First-principles data

Compound & Symmetry & Case & Functional & Remark & Result & experiment \\
\hline
ScYAl$_{2}$O$_{6}$ & P4/mmm, no. 123 & - & DFT-PBEsol & - & mean electron effective mass 0.66 m_e & - \\
WReS$_{3}$Te & P3m1, no. 156 & - & PBE+D3(BJ) & - & bulk modulus 62 GPa & - \\
CuPt-type InGaAs$_{2}$ & - & - & hybrid DFT (HSE06) & - & calculated smallest direct gap 0.510 eV & Ga0.5In0.5As (alloy, F-43m): band gap 0.81 eV \\
BaSr$_{2}$Zr$_{3}$O$_{9}$ & P4/mmm, no. 123 & - & MACE-MPA-0 (machine-learned potential) & without LO-TO splitting & highest zone-center phonon frequency 792 cm-1 & - \\
Ta$_{3}$Ga$_{2}$ & P4/mbm, no. 127 & - & DFT-PBE & - & density 13.43 g/cm³; mean distance to the nearest neighbour 2.586 Å; lattice constant a 6.924 Å; lattice constant c 3.519 Å; mean distance from the Ta site to its first shell of neighbours 2.713 Å & - \\
ScBi$_{2}$FeO$_{6}$ & R3, no. 146 & ε$_{biax}$ = -2% in the (0001) plane & hybrid DFT (HSE06) & - & calculated band gap 3.27 eV & - \\
RbPbI3 & Pm-3m & at 2 GPa & DFT (LDA) & - & lattice constant a 5.957 Å; density 5.289 g/cm³; mean distance to the nearest neighbour 3.225 Å; mean distance from the Rb site to its 12 nearest neighbours 4.212 Å & - \\
Cu2CoSnSe4 & Fmm2 & at 3 GPa & DFT-PBEsol & - & lattice constant a 7.820 Å; lattice constant b 7.881 Å; lattice constant c 10.88 Å; density 6.148 g/cm³; mean distance to the nearest neighbour 2.338 Å; shortest distance from Sn to its first shell of neighbours 2.604 Å & Cu2CoSnSe4 (tetragonal, I-42m) at ambient pressure: density 5.6699 g/cm³ (calculated from X-ray cell) \\
WMoS$_{4}$ & P$\bar{6}$m2, no. 187 & ε$_{biax}$ = +2% in the (0001) plane & r2SCAN+rVV10 & without LO-TO splitting & highest zone-center phonon frequency 461 cm-1 & - \\
Hf$_{4}$S$_{7}$Se & P3m1, no. 156 & - & DFT (LDA) & - & hole mass (harmonic mean over directions) 0.605 m_e & - \\
Ag$_{9}$InSnBi & P3m1, no. 156 & ε$_{biax}$ = +2% in the (0001) plane & DFT-PBE & - & density of states within about 0.4 eV of the Fermi level 0.341 states/eV per atom; energy relative to the unstrained cell 3.854 meV/atom; mean in-plane stress, positive in tension 1.621 GPa & - \\
Zr$_{3}$Si$_{3}$N$_{8}$ & Pm, no. 6 & keeping the Ge$_{3}$Si$_{3}$N$_{8}$ lattice & WC & doubtful & mean electron effective mass 1.22 m_e & - \\